Calculated properties

At the r2SCAN+rVV10 level, the reaction P=O + NH3 → P(NH2)-OH of one molecule with one P=O bond in borophosphosilicate glass with three B and two P to 14 Si (modelled as Si28B6P4O75) (at one 1.45 Å bond picked as typical, with the attacked P bonded to O at 1.45, O at 1.56, O at 1.56 and O at 1.58 Å, and the double bond's O to 1 P, with the molecule beside it, before it reacts) (remark: the glass is a bond-switching model; other bonds change too) shows a net Bader charge of the phosphorus atom under attack of 3.78 e, a q_Bader(double-bond O) of -1.48 e, a Bader effective charge of the N atom originating from the molecule of -1.40 e and a QTAIM charge of the transferred H atom of 0.43 e.

According to r2SCAN+rVV10, the reaction P=O + H2O → P(OH)-OH of one molecule with one P=O bond in phosphosilicate glass (PSG) with P:Si = 1:8 (Si32P4O74 model) (at one 1.45 Å bond picked for a low transition state, with the attacked P bonded to 4 O, and the double bond's O to 1 P, with the molecule beside it, before it reacts) (remark: the glass is a bond-switching model) has a net Bader charge of the phosphorus atom under attack of 3.78 e, a q_Bader(double-bond O) of -1.47 e, a Bader effective charge of the O atom originating from the molecule of -1.28 e and a QTAIM charge of the transferred H atom of 0.65 e.